{"formula": "Ru(cyclo[C(CHCH3)CHCHCHCH]) adsorbed on Al-terminated RuAl(100)", "xc": "rev-vdW-DF2", "shortest bond from adsorbate Ru to surface Al [Å]": 2.40, "shortest bond from adsorbate Ru to surface Ru [Å]": 2.94, "shortest bond from adsorbate C to surface Al [Å]": 2.14, "longest C-C bond length within the adsorbate [Å]": 1.54, "longest Ru-C bond length within the adsorbate [Å]": 2.43}